We ran scalar-relativistic CCSD(T) on an isolated system of one neutral calcium atom and one neutral lead atom (lowest electronic state found, head-on collision, vs. center-of-mass energy) (remark: not checked against measurements) and found that its distance of closest approach at 300 eV is 0.896 angstrom, its distance of closest approach at 1000 eV is 0.646 angstrom and its distance of closest approach at 3000 eV is 0.4543 angstrom.
When the As_Ti point defect 1.3 Å beneath the Al-terminated (110) surface of γ-TiAl (indices in the basis of the four-atom cell's lattice vectors) is calculated with r2SCAN+rVV10 on rescaled rev-vdW-DF2 geometries (remark: the same calculation in rev-vdW-DF2 missed its lab check on pure metals; the slab may have a lower magnetic state), the substitution energy of As for Ti (As referenced to gas-phase AsH3 minus 3/2 H2, Ti to solid Ti) is -0.93 eV and the impurity segregation energy, E(this site) − E(same site type 4.2 Å deep) is -0.42 eV.
We ran r²SCAN on Al substituting for Co at the Σ9 (221)[1-10] symmetric tilt grain boundary in fluorite CoSi2 (solute on the Co site 0.5 Å away from the interface plane, boundary area of 1.27 nm² per solute atom) (remark: not checked against measurements; the solute relaxes over 1 Å off that site) and found that its energy of the segregated solute minus that of the solute on a substitutional site in bulk CoSi2 is -0.42 eV.
When P42/nmc tetragonal ZrO2, Gd on 6.25% of cation sites, compensating O vacancies on 1.56% of O sites (on a (111) polar-phase template at -2% epitaxial strain, in its own energetically favored orientation, one Zr30Gd2O63 quasirandom configuration) is calculated with LDA (remark: not checked against measurements), the ⟨ε_∞⟩ is 5.53.
We ran LAK on r2SCAN geometries on an O atom (bonded to 2 Ga and 1 Zn; 2.91 Å from the defect) at an O vacancy (charge 0; the missing O was bonded to 1 In, 1 Ga and 1 Zn; nearest metals Ga at 1.5 Å, Zn at 1.7 Å, In at 2.1 Å, Ga at 2.8 Å and Ga at 3.3 Å) in low-density non-crystalline InGaZnO4 (mass density 5.53 g/cm³) (remark: such values missed their lab check; a learned potential made the glass) and found that its electric quadrupole coupling constant C_Q of the O-17 nucleus is 5.47 MHz.
When the reaction CH3CH(CH)OH* → CH3CH(C)OH* + H* on Co(0001) is calculated with optB88-vdW//rev-vdW-DF2 (remark: the same calculation in rev-vdW-DF2 missed its lab check), the activation energy from the adsorbed reactant is 0.26 eV.
We ran LDA on an R-type WS2/MoS2 heterobilayer (WS2 on top) with AbA CaC stacking (anions in capital letters, lowest plane first, strained to remove the lattice mismatch, gate-doped equally from both sides, carrier distribution at 300 K, atoms not allowed to move) (remark: not checked against measurements; rough if the carriers fill a light pocket) and found that its Fermi level position with respect to the VBM for 3×10¹³ holes/cm² is -75 meV, its Fermi level position with respect to the VBM for 1×10¹³ holes/cm² is -12 meV, its Fermi level position with respect to the VBM for 0.3×10¹³ holes/cm² is 29 meV, its height of the Fermi level above the bottom of the conduction band at 0.3×10¹³ electrons per square centimeter is -77 meV, its height of the Fermi level above the bottom of the conduction band at 1×10¹³ electrons per square centimeter is -44 meV and its height of the Fermi level above the bottom of the conduction band at 3×10¹³ electrons per square centimeter is -10 meV.
We ran DD-PBE0 on HSE06 geometries on Ti on Si's site in Si2N2O [Cmc21] (charge -2, spin 1, about C1 symmetry, nucleus: Si with 1 O at 1.64 Å and 3 N at 1.64 to 1.75 Å, 3.01 Å from the atom with the most spin) (remark: this charge is never the stable one; the ground state is unsure) and found that its spin density integrated over the atom's Voronoi cell is 0.011 electrons.
We ran PW6B95-D3(BJ)//ωB97X-D3(BJ) on the reactant complex of the gas-phase ligand exchange MoBr4 + AlH(CH3)2 → MoHBr3 + Al(CH3)2Br (triplet) (remark: not checked against measurements) and found that its H(298 K) − ΣH(free reactants, 298 K) is -44.8 kJ mol⁻¹.
We ran a collision-limit estimate on ωB97M(2)//PBE0-D3(BJ) on the gas-phase reaction SiF3(NH2) → SiF3 + NH2 (remark: not checked against measurements) and found that its upper limit of log10 k∞ (k∞ in s⁻¹) at 200 °C is -37.1, its upper limit of log10 k∞ (k∞ in s⁻¹) at 300 °C is -27.5 and its upper limit of log10 k∞ (k∞ in s⁻¹) at 400 °C is -20.8.
We ran TASK on r2SCAN geometries on diamond-structure Ge (Fd-3m) in which Te replaces 1.56% of the atoms (N_Te = 6.8×10²⁰ cm⁻³) (regularly spaced neutral dopants, constrained to the pristine r2SCAN cell, no SO coupling, CBM assigned to the L point) (remark: not checked against measurements) and found that its Fermi level relative to the conduction band minimum in the rigid-band model of the undoped host with the same number of electrons is 0.564 eV and its rigid-band density of states at the Fermi level of the undoped host at the same electron concentration is 6.5e+21 per eV per cm³.
When a vacancy of N at the 180° domain wall on (10-10) in wurtzite GaN (the zigzag inversion boundary IDB*, charge +1, one defect per 99 Å² of wall, wall moving held flat) is calculated with HSE06 on r2SCAN+rVV10 geometries (remark: not checked against measurements; uncorrected for its images' field, which can attract the wall), the E_b (wall step through the defect, easier direction) is 2.950 eV, the barrier to the wall stepping through the defect in the less favorable direction is 3.175 eV, the ΔE_barrier for the DW to pass the defect, overall, easier direction is 3.671 eV and the highest overall energy barrier for domain-wall motion past the defect in the harder direction is 3.686 eV.
We ran CCSD(T)//PBE0-D3(BJ) on the gas-phase reaction ZnEt2 + HF → ZnEtF + C2H6 (remark: not checked against measurements; the barrier from the reactants' complex may be much higher) and found that its apparent enthalpy barrier of the single step at 298 K, relative to infinitely separated reactants is 34.9 kJ mol⁻¹.
When an adlayer of SiH3 on Si-terminated IrSi(011) (axes b < a < c) (1.57 nm² cell) is calculated with optB88-vdW//rev-vdW-DF2 (remark: not checked against measurements; at best metastable in rev-vdW-DF2), the average formation energy per adsorbed species at 0.6 per square nanometre, relative to SiH4 and H2 in the gas phase is -1.28 eV, the average formation energy per adsorbed species at 5.7 per square nanometre, relative to SiH4 and H2 in the gas phase is -1.02 eV and the average formation energy per adsorbed species at 6.4 per square nanometre, relative to SiH4 and H2 in the gas phase is -0.93 eV.
We ran LAK on r2SCAN geometries on an O atom (bonded to 2 In, 1 Ga and 1 Zn; 3.95 Å from the defect) at interstitial H (charge -1; as a hydroxyl; nearest metals Zn at 2.4 Å, Ga at 2.9 Å, In at 2.9 Å, In at 2.9 Å and In at 3.0 Å) in amorphous In-Ga-Zn oxide (In:Ga:Zn = 2:1:1) (remark: such values missed their lab check; a learned potential made the glass; it may ionize in a larger cell; metals trap two of the electrons, and in HSE06 such forms are almost never as stable as charge +1; the sign means little, as η is near 1) and found that its electric quadrupole coupling constant C_Q of the O-17 nucleus is -1.83 MHz.
We ran HSE06 on r2SCAN geometries on an O atom (bonded to 3 In; 3.73 Å from the defect) at interstitial H (charge +1; as a hydroxyl; nearest metals Ga at 2.4 Å, Zn at 2.5 Å, In at 2.5 Å, Zn at 2.7 Å and In at 2.7 Å) in amorphous In-Ga-Zn oxide (In:Ga:Zn = 4:2:3) (remark: such values missed their lab check; a learned potential made the glass) and found that its electric quadrupole coupling constant C_Q of the O-17 nucleus is 6.06 MHz.
We ran HSE06 on polar orthorhombic (Pca21) Hf0.5Zr0.5O2 with Y on 12.5% of the cation sites, Ti on 6.25% of the cation sites and compensating vacancies on 3.12% of the O sites (stress-free, one quasi-random Hf13Zr13Y4Ti2O62 cell, single domain, axis 1 the long one and 3 along the polarization as counted from fluorite) (remark: not checked against measurements; the polar phase is strongly distorted) and found that its stiffness tensor element c44 is 74 GPa, its stiffness tensor element c55 is 64 GPa and its stiffness tensor element c66 is 86 GPa.
We ran transition-state theory on optB88-vdW//r2SCAN+rVV10 on methoxo(methyl)bis(methylcyclopentadienyl)hafnium adsorbed on a full inhibitor layer of butanethiol (bound by BuSH + OH* → C4H9S* + H2O; 3.3 per nm²), less one molecule per cell, on amorphous HfO2 with 6.7×10¹⁴ OH/cm² (1.19 nm² surface unit cell) (remark: not checked against measurements; one patch of a glass that a learned potential made; with estimated vibrations) and found that its molecular desorption activation energy from the local Arrhenius slope at 250 °C is 1.09 eV, its base-10 logarithm of the rate constant for desorption of the intact molecule in s⁻¹ at 150 °C is 5.8, its base-10 logarithm of the rate constant for desorption of the intact molecule in s⁻¹ at 250 °C is 8.3 and its base-10 logarithm of the rate constant for desorption of the intact molecule in s⁻¹ at 350 °C is 9.9.
We ran rev-vdW-DF2//r2SCAN+rVV10 on diethylzinc adsorbed on clean Mo(110) (1.12 nm² surface unit cell) (remark: this method missed its lab check on desorption) and found that its molecular ΔE_ads (negative for binding) is -1.68 eV.
When CH3N(ads) → CH3(ads) + N(ads) on HfN(100) (Hf/N termination) is calculated with rev-vdW-DF2 (remark: not checked against measurements; the program warned about an electronic state), the surface reaction energy ΔE, each adsorbate in its own cell is 0.51 eV.
We ran PBEsol on CaRhSn2 intermetallic [Cmcm, #63] (geometry optimized at the r²SCAN level, axis convention a < c < b) and found that its areal ballistic conductance for transport normal to the (111) plane is 0.447 ×10¹⁵ S/m².
When the aqueous cleavage of the Ge-H bond of GeH(GeH3)2-H (a cluster model of germanium) by HF with acetic acid (adduct-free direct pathway, 1 M etchant as a preformed complex, 3 added explicit waters) is calculated with LC-ωPBE-D3(BJ)/SMD//B3LYP-D4 (remark: this method missed its lab check; ωB97M-V's barriers for Ge and SiGe are far above those from measured etch rates), the ΔG‡(25 °C, largest rise from reactants or any earlier minimum) is 136.1 kJ mol⁻¹ and the base-10 logarithm of the per-bond Eyring rate in s⁻¹ at 25 °C and a pre-associated etchant concentration of 1 mol L⁻¹ is -11.0.
When the gas-phase reaction GaH2(tBu) → GaH + isobutane is calculated with transition-state theory on PBE0-D3(BJ)//ωB97M-V (remark: not checked against measurements), the lg(k∞/s⁻¹) at T = 200 °C is -10.9, the lg(k∞/s⁻¹) at T = 300 °C is -6.7 and the lg(k∞/s⁻¹) at T = 400 °C is -3.8.
When gaseous [LiCl]2 (name: lithium chloride dimer) is calculated with ωB97M-V//ωB97X-D3(BJ) (remark: not checked against measurements; the ion is at best metastable), the AEA (anion rearranges) is -0.01 eV and the vertical detachment energy of the rearranged negative ion is 1.24 eV.
When lone Mn atom on a substrate-free h-BN monolayer having a single vacancy at an B site (activated state for permeation through the membrane) is calculated with r2SCAN+rVV10, the E_def of the sheet is 0.93 eV.
We ran collision-limit rate theory on ωB97M-V//ωB97X-D3(BJ) on the gas-phase formation of Sc(SiHCl2)Cl2 and HCl from ScCl3 and SiH2Cl2 by silylation (remark: not checked against measurements; no saddle was found, and the real rate may be far lower; a second search found a slower path, over a saddle) and found that its base-10 logarithm of an upper limit to the limiting high-pressure rate constant k_∞ in cm³ molecule⁻¹ s⁻¹ at 100 °C is -30.9, its base-10 logarithm of an upper limit to the limiting high-pressure rate constant k_∞ in cm³ molecule⁻¹ s⁻¹ at 200 °C is -26.4, its base-10 logarithm of an upper limit to the limiting high-pressure rate constant k_∞ in cm³ molecule⁻¹ s⁻¹ at 300 °C is -23.5 and its base-10 logarithm of an upper limit to the limiting high-pressure rate constant k_∞ in cm³ molecule⁻¹ s⁻¹ at 400 °C is -21.4.
We ran a collision-limit estimate on r2SCAN-D4//PBE0-D3(BJ) on the gas-phase reaction GeMe3(OSiH3) → GeMe2(OSiH3) + Me (remark: not checked against measurements) and found that its upper limit of log10 k∞ (k∞ in s⁻¹) at 200 °C is -15.8, its upper limit of log10 k∞ (k∞ in s⁻¹) at 300 °C is -9.8 and its upper limit of log10 k∞ (k∞ in s⁻¹) at 400 °C is -5.7.
We ran PBEsol on the perovskite compound CaHfO3 (biaxially strained (001) film, ε = -2%, space group P21/m, pseudo-cubic frame with a ≤ b) (remark: the same calculation in PBEsol on the r2SCAN+rVV10 structure missed its lab check) and found that its ε_∞,aa is 4.47, its relative permittivity at optical frequencies for E ∥ b is 4.38 and its cc component of the high-frequency dielectric tensor ε_∞ is 4.50.
We ran harmonic transition-state theory on r2SCAN+rVV10//rev-vdW-DF2 on the elementary step TiI4* + * → TiI3* + I* on Al3Ti(110) with Al termination (remark: the same calculation in rev-vdW-DF2 missed its lab check on barriers; may include the slab's own magnetism) and found that its log10 of the forward rate coefficient in s⁻¹ at 200 °C is 12.2, its log10 of the forward rate coefficient in s⁻¹ at 300 °C is 12.2, its log10 of the forward rate coefficient in s⁻¹ at 400 °C is 12.3, its log₁₀(k_−1/s⁻¹), reverse step, per site with θ = 1 for each reacting adsorbate, T = 300 °C is 11.0 and its base-10 logarithm of the reactive sticking coefficient at 300 °C is 0.0.
We ran RPBE//r2SCAN+rVV10 on the reaction O-H* + Ta(NtBu)(NEt2)3 → O-Ta(NtBu)(NEt2)2* + HNEt2 (first ligand exchange) on hydroxylated hexagonal La2O3(0001), with 10.0 OH per nm² (1.20 nm² cell) (remark: not checked against measurements) and found that its adsorption energy prior to reaction, negative for binding is 2.02 eV, its reaction energy with both reactants and products at infinite separation is -0.18 eV, its energy change from the separated reactants to the separated products, at the energetically preferred site found is -0.28 eV and its energy change from separated reactants to products still adsorbed on the surface is 1.89 eV.
We ran r2SCAN+rVV10 on one CH4 molecule in amorphous SiN:H network in which H makes up 20% of the atoms (Si44N62H26 cell) (at rest in the lowest-energy site of one cell, centered 2.72 Å from the nearest atom of the pristine glass, shortest H–H contact 2.21 Å) (remark: the glass is a bond-switching model) and found that its harmonic vibrational frequency of the guest's 7th highest mode with the glass atoms frozen is 1320 cm^-1, its harmonic vibrational frequency of the guest's 8th highest mode with the glass atoms frozen is 1320 cm^-1, its harmonic vibrational frequency of the guest's 9th highest mode with the glass atoms frozen is 1290 cm^-1, its harmonic vibrational frequency of the guest's 10th highest mode with the glass atoms frozen is 240 cm^-1, its harmonic vibrational frequency of the guest's 11th highest mode with the glass atoms frozen is 140 cm^-1 and its harmonic vibrational frequency of the guest's 12th highest mode with the glass atoms frozen is 110 cm^-1.
When an O atom (bonded to 1 In, 1 Ga and 1 Zn; 3.78 Å from the defect) at an O vacancy (charge +2; the missing O was bonded to 1 In and 3 Zn; nearest metals Zn at 2.2 Å, In at 2.3 Å, Zn at 2.5 Å, Zn at 2.5 Å and Zn at 3.4 Å) in a-In–Ga–Zn–O with cation ratio In:Ga:Zn = 3:1:2 is calculated with HSE06 on r2SCAN geometries (remark: such values missed their lab check; a learned potential made the glass), the electric quadrupole coupling constant C_Q of the O-17 nucleus is 4.80 MHz.